DFT results

Ta2NbB6 [R-3m, No. 166] was studied in WC (remark: doubtful: it includes the strain energy of another functional's geometry), where its mixing enthalpy with respect to P6/mmm TaB2 and P6/mmm NbB2 equals -3.373 meV atom⁻¹.